When one impact of a neutral 25 eV Ar atom on fluorinated m-HfO₂(1̄11) slab with F coverage of 18.3 nm⁻² (incident along the normal, on a line that passes 1.88 Å from F 1.8 Å above the top and 1.18 Å from F 1.2 Å above the top, slab at 0 K, at the moment of the greatest force on the projectile) is calculated with PBEsol on r2SCAN geometries (remark: not checked against measurements; one trajectory, not a mean), the potential energy (relative to the slab at rest and the projectile far away) is 7.10 eV.
We ran r2SCAN on one impact of a neutral 15 eV Ar atom on (2×1)-reconstructed silicon (100) surface with one fluorine atom bonded to each dimer atom (θi = 0°, aim point 0.1 Å off the centre of the largest gap between the top atoms, impact parameters 1.89 Å to Si (1.2 Å below the top) and 0.15 Å to Si (2.5 Å below the top), T = 0 K, at the instant of maximum force on the projectile) (remark: not checked against measurements; one trajectory, not a mean) and found that its potential energy (relative to the slab at rest and the projectile far away) is 9.02 eV.
When one impact of a neutral 15 eV Ar atom on reconstructed β-Si₃N₄(0001) without any termination (incident along the normal, aimed at a point 0.1 Å from the highest Si atom, on a line that passes 0.10 Å from Si 0.6 Å below the top and 1.66 Å from N at the top, slab at 0 K, at the moment of the greatest force on the projectile) is calculated with r2SCAN+rVV10 on r2SCAN geometries (remark: not checked against measurements; one trajectory, not a mean), the potential energy (relative to the slab at rest and the projectile far away) is 9.00 eV.
We ran r2SCAN on one impact of a neutral 25 eV Xe atom on 1L-WSe₂ (impacting along the normal, in-plane distances 0.51 Å from the uppermost Se and 1.48 Å from W 1.7 Å below the top, at 0 K, when the force on the projectile peaks) (remark: not checked against measurements; one trajectory, not a mean) and found that its potential energy (relative to the slab at rest and the projectile far away) is 11.11 eV.
We ran RPBE on r2SCAN geometries on one impact of a neutral 15 eV Ar atom on clean Si₀.₅Ge₀.₅(100) with the p(2×2) buckled-dimer reconstruction (incident along the normal, aimed at a point 0.1 Å from the highest atom, which is Ge, on a line that passes 0.09 Å from Ge at the top and 1.84 Å from Ge 1.7 Å below the top, slab at 0 K, at the moment of the greatest force on the projectile) (remark: not checked against measurements; one trajectory, not a mean) and found that its potential energy (relative to the slab at rest and the projectile far away) is 9.81 eV.
We ran r2SCAN+rVV10 on r2SCAN geometries on one impact of a neutral 50 eV Ar atom on clean TiN(100) surface (incident at 30° from the normal, on a line that passes 0.06 Å from N at the top and 1.98 Å from Ti 0.2 Å below the top, slab at 0 K, at the moment of the greatest force on the projectile) (remark: not checked against measurements; one trajectory, not a mean) and found that its potential energy (relative to the slab at rest and the projectile far away) is 18.25 eV.
We ran r2SCAN+rVV10 on r2SCAN geometries on one impact of a neutral 75 eV Ar atom on clean Ru(0001) surface (normally incident on a substrate at 0 K, aimed 0.1 Å off the outermost ruthenium atom, along a line 0.10 Å from top-layer ruthenium and 1.48 Å from ruthenium 2.0 Å beneath the top, when the projectile experiences its largest force) (remark: not checked against measurements; one trajectory, not a mean) and found that its potential energy (relative to the slab at rest and the projectile far away) is 55.07 eV.
When one impact of a neutral 25 eV Cl atom on bare Cu(111) (incident along the normal, aimed at a point 0.1 Å from the highest Cu atom, on a line that passes 0.10 Å from Cu at the top and 1.36 Å from Cu 2.1 Å below the top, slab at 0 K, at the moment of the greatest force on the projectile) is calculated with r2SCAN (remark: not checked against measurements; one trajectory, not a mean), the potential energy (relative to the slab at rest and the projectile far away) is 15.81 eV.
We ran r2SCAN+rVV10 on r2SCAN geometries on one impact of a neutral 25 eV Ar atom on α-cristobalite SiO2(101) with 4.9 Cl per nm² (incident along the normal, on a line that passes 1.52 Å from Cl 1.5 Å above the top and 1.48 Å from Si 0.5 Å below the top, slab at 0 K, at the moment of the greatest force on the projectile) (remark: not checked against measurements; one trajectory, not a mean) and found that its potential energy (relative to the slab at rest and the projectile far away) is 6.89 eV.
We ran RPBE on r2SCAN geometries on one impact of a neutral 25 eV H atom on clean MgO(100) surface (incident along the normal, aimed at a point 0.1 Å from the highest Mg atom, on a line that passes 0.10 Å from Mg at the top and 0.09 Å from O 2.1 Å below the top, slab at 0 K, at the moment of the greatest force on the projectile) (remark: not checked against measurements; the pseudopotentials make the closest collision's repulsion too high; one trajectory, not a mean) and found that its potential energy (relative to the slab at rest and the projectile far away) is 23.77 eV.
We ran PBEsol on r2SCAN geometries on one impact of a neutral 25 eV Cl atom on bare non-crystalline InGaZnO₄ (at normal incidence, lateral offsets 0.86 Å from O (2.0 Å down from the top) and 1.02 Å from Zn (2.0 Å down from the top), surface at 0 K, at F_max on the projectile) (remark: not checked against measurements; one trajectory, not a mean; a learned potential made the glass) and found that its potential energy (relative to the slab at rest and the projectile far away) is 11.13 eV.
When one impact of a neutral 75 eV Ar atom on clean Mo(110) surface (impacting along the normal, in-plane distances 0.87 Å from the uppermost Mo and 0.84 Å from an Mo 2.1 Å below the top, at 0 K, when the force on the projectile peaks) is calculated with RPBE on r2SCAN geometries (remark: not checked against measurements; one trajectory, not a mean), the potential energy (relative to the slab at rest and the projectile far away) is 34.36 eV.
When one impact of a neutral 25 eV Xe atom on unsupported ML h-BN (incident along the normal, on a line that passes 0.71 Å from B at the top and 0.73 Å from N at the top, slab at 0 K, at the moment of the greatest force on the projectile) is calculated with PBEsol on r2SCAN geometries (remark: not checked against measurements; one trajectory, not a mean), the potential energy (relative to the slab at rest and the projectile far away) is 7.22 eV.
We ran PBEsol on r2SCAN geometries on one impact of a neutral 25 eV Xe atom on monolayer graphene in vacuum (incident along the normal, aimed at a point 0.1 Å from the highest C atom, on a line that passes 0.10 Å from C at the top and 1.36 Å from C at the top, slab at 0 K, at the moment of the greatest force on the projectile) (remark: not checked against measurements; one trajectory, not a mean) and found that its potential energy (relative to the slab at rest and the projectile far away) is 8.09 eV.